We ran B3LYP-D4/C-PCM on the first intermediate in the aqueous oxidation of the Si-Si bond of Si(OH)3-SiH(SiH3)2 (a cluster model of silicon) by H2O2 (3 further explicit waters, etchant at 1 mol/L, multistep oxidation; at this point: adduct) and found that its Si–Si_LG distance (LG: leaving group) is 2.357 Å. When an In vacancy near the interface of pseudomorphic In0.5Ga0.5As on InP(001) (5.1 Å into the In0.5Ga0.5As from interface 1, at a site bonded to 4 As) is calculated with HISS (remark: one site in one model; the defect moves or rebonds away from this site; the same calculation in HSE06 missed its lab check), the defect effective U parameter centered on charge state -1 is 0.28 eV. We ran RPBE on rescaled r2SCAN geometries on a F interstitial defect in VSi2 [P6222, no. 180] (most favorable position, F surrounded by 1 Si and 2 V atoms, with respect to F in gaseous F2) (remark: not checked against measurements) and found that its E_sol (no ZPE) is 1.75 eV and its dissolution energy with r2SCAN zero-point correction is 1.80 eV. When an O atom (bonded to 2 In and 2 Zn; 3.87 Å from the defect) at interstitial H (charge -1; as H on metal; nearest metals In at 1.8 Å, In at 2.1 Å, Zn at 2.2 Å, Zn at 2.4 Å and Zn at 3.2 Å) in In-Ga-Zn oxide (amorphous, 1:1:4 metal atomic ratio) is calculated with LAK on r2SCAN geometries (remark: such values missed their lab check; a learned potential made the glass; usually not the lowest form at this charge), the ¹⁷O NMR quadrupolar coupling parameter C_Q is 2.60 MHz. When the Si2H6* → SiH3SiH2* + H* elementary reaction on Si-terminated PtSi ((011) facet, axes b < a < c) with an Si precoverage of 15.8 per nm² (simulation cell of 1.58 nm² in the surface plane) is calculated with optB88-vdW//rev-vdW-DF2 (remark: the same calculation in rev-vdW-DF2 missed its lab check on clean surfaces' barriers; the surface itself rearranges; the layer rearranges into a lower form than its reference; an adsorbed state may be short-lived; the search may have missed a lower arrangement of the layer), the reverse activation energy relative to the separately adsorbed products is 2.28 eV. We ran PBEsol on r2SCAN geometries on Zr substituting for W in amorphous Ru46W28N26 (arithmetic mean over sites) (remark: not checked against measurements; a learned potential made the glass; only 2 sites gave a value) and found that its substitution energy relative to bulk Zr and bulk W is -1.77 eV. We ran LAK on r2SCAN geometries on an O atom (neighbours Ga at 1.88 Å (which has 5 O), Zn at 1.93 Å (4 O), In at 2.13 Å (5 O); 1.88 Å from the defect) at an O vacancy (charge +2; the missing O was bonded to 2 In and 1 Zn; nearest metals Zn at 2.2 Å, In at 2.3 Å, In at 2.9 Å, Ga at 3.0 Å and In at 3.6 Å) in amorphous In-Ga-Zn oxide (In:Ga:Zn = 10:1:1) (remark: such values missed their lab check; a learned potential made the glass) and found that its ¹⁷O NMR quadrupolar coupling parameter C_Q is 3.21 MHz and its asymmetry parameter of the nuclear quadrupole interaction is 0.56. When one adsorbed indium atom on a dimerized Ge(100)-(2×1) surface whose dimer atoms each carry a single hydrogen atom is calculated with transition-state theory on rev-vdW-DF2 with r2SCAN+rVV10's prefactor (remark: the same calculation in r2SCAN+rVV10 missed its lab check on barriers), the surface-diffusion hop rate per path, lowest-barrier direction, 25 °C is 2e+08 s⁻¹, the surface-diffusion hop rate per path, lowest-barrier direction, 100 °C is 1e+09 s⁻¹, the surface-diffusion hop rate per path, lowest-barrier direction, 250 °C is 6.8e+09 s⁻¹ and the surface-diffusion hop rate per path, lowest-barrier direction, 400 °C is 1.9e+10 s⁻¹. We ran HSE06 on the complex formed by a native C interstitial and substitutional B in C [Fd-3m, no. 227] (charge 0, spin 1/2, about Cs symmetry, nucleus: C with 3 C at 1.53 to 1.55 Å and 1 B at 1.57 Å, 2.29 Å from the atom with the most spin, mean of 2 alike) and found that its smallest-magnitude principal value of the ¹³C hyperfine tensor is 29.6 MHz, its intermediate-magnitude principal value of the ¹³C hyperfine tensor is 30.6 MHz, its ¹³C hyperfine tensor eigenvalue with the largest absolute value is 41.7 MHz and its core contribution to A_iso(¹³C) is -3.13 MHz. We ran HISS on near-interface N_O in an a-Al2O3/a-InGa3Zn2O8 stack (z = 6.3 Å into a-InGa3Zn2O8 (z = 0 at interface 1), bonding neighbors: 1 Ga, 2 In, 1 Zn) (remark: one site in one model; the glass itself may hold the carrier; includes a wider rearrangement of the stack; not converged with the cell's size; an unsure charge correction; the same calculation in HSE06 missed its lab check) and found that its thermodynamic charge-state transition energy (+3/-1) measured from the valence band top of amorphous InGa3Zn2O8 is 2.96 eV. We ran r2SCAN-D4/SMD//B3LYP-D4 with no outer waters on the aqueous half-reaction [PtCl2(OH)4]²⁻ + 2 H⁺ + 2 e⁻ → [PtCl2(OH)2]²⁻ + 2 H2O (remark: the same calculation in ωB97M-V/SMD missed its lab check; the method's mean absolute error on like measurements is 0.26 V) and found that its E° vs SHE is 0.76 V. When a Ga atom (neighbours O at 1.79, 1.84, 1.84 and 1.89 Å; nearest metal Ga at 3.00 Å; 3.64 Å from the defect) at an O vacancy (charge +2; the missing O was bonded to 1 Ga and 3 Zn; nearest metals Zn at 1.7 Å, Ga at 2.3 Å, Ga at 2.6 Å, Zn at 2.8 Å and Zn at 2.8 Å) in amorphous In-Ga-Zn oxide (In:Ga:Zn = 1:3:6) is calculated with LAK on r2SCAN geometries (remark: such values missed their lab check; a learned potential made the glass; includes a lasting rearrangement of the glass), the ⁷¹Ga C_Q is 15.9 MHz and the asymmetry parameter of the nuclear quadrupole interaction is 0.21. When the reaction SiH4* → SiH3* + H* on Si-terminated tetragonal WSi2(112) precovered with 8.0 Cl per nm² (1.24 nm² cell) is calculated with r2SCAN+rVV10//rev-vdW-DF2 (remark: the same calculation in rev-vdW-DF2 missed its lab check on clean surfaces' barriers; the layer has a lower arrangement that the search missed; the surface itself rearranges; counts from the reactant's rearranged layer; may include a further rebuilding of the surface), the energy of the activated complex relative to the reactant in the gas phase is 1.41 eV and the ΔE_a,app (covered − clean), with gas-phase reference states is 1.27 eV. When the complex formed by Zr substituting for Hf and C substituting for O in m-HfO2 (charge -1, spin 1/2, on the O site with 4 Hf at a mean 2.20 Å, about C1 symmetry, nucleus: Hf with 6 O at 2.04 to 2.27 Å and 1 C at 2.27 Å, 2.27 Å from the atom with the most spin) is calculated with HSE06 (remark: this charge is never the stable one; the isotropic part lacks core polarization), the hafnium-177 hyperfine interaction tensor eigenvalue closest to zero is 106 MHz, the principal component of A(¹⁷⁷Hf) with the second-largest magnitude is 108 MHz and the ¹⁷⁷Hf A-tensor eigenvalue of largest magnitude is 158 MHz. We ran ωB97X-D3(BJ) on the product complex of the gas-phase ligand exchange SiH2I2 + Al(N(CH3)2)3 → SiHI2N(CH3)2 + AlH(N(CH3)2)2 (2S+1 = 1) and found that its r_Al–H (bond formed during the reaction) is 1.58 Å and its Mayer bond order (MBO) of the Al–H bond created during the reaction is 1.01. When an O atom (bonded to 1 In and 2 Ga at 1.86 to 2.09 Å) in non-crystalline In-Ga oxide of metal composition In:Ga = 1:5 (defect-free, melt-quenched sample 3) is calculated with r²SCAN (remark: such values missed their lab check; a learned potential made the glass), the ¹⁷O NMR quadrupolar coupling parameter C_Q is 6.99 MHz and the asymmetry parameter of the nuclear quadrupole interaction is 0.68.